Simulation summary

4H-silicon carbide, vacancy–C defect pair (VSi–CSi), 4H structure, defect charge -2, electron spin 1, one hexagonal and one quasicubic Si lattice site, roughly C1 symmetry by DD-PBE0 on HSE06 geometries -> sum of C atomic spin populations 1.92 electrons, sum of Si atomic spin populations 0.08 electrons